First-principles data

formula & system & theory & remark & Bader partial charge on the zirconium atom [e] & total net charge on the ligands (Bader) [e] & Zr atom outward displacement [Å] & shortest Zr–surface bond length [Å] & CN of Zr to the surface (remaining bonds, excluding ligands) \\
\hline
β-phase ZrF4(100) & top Zr atom (originally bonded to 6 F) carrying 3 CH3 (the surface has 3 F fewer), 1.54 nm² surface cell & r2SCAN+rVV10 & - & 2.55 & -1.52 & 0.16 & 2.12 & 4 \\
β-phase ZrF4(-111) & top Zr atom (originally bonded to 6 F) carrying 3 Br (the surface has 3 F fewer), 1.80 nm² surface cell & r2SCAN+rVV10 & a state may be metastable & 2.58 & -1.67 & 0.27 & 2.07 & 3 \\
fluorinated m-ZrO2(-111), F areal density 18.0 × 10¹⁴ cm⁻² & top Zr atom (originally bonded to already come out onto the surface, 6.4 Å from its site, and has 6 F) carrying 2 Cl (the surface has 2 F fewer), surface: rebuilt, cell area: 1.33 nm² & r2SCAN+rVV10 & the surface has many rebuilt forms, and lower ones may exist; the surface is metastable, as it has a lower form & 2.65 & -1.21 & 0.01 & 2.19 & 3 \\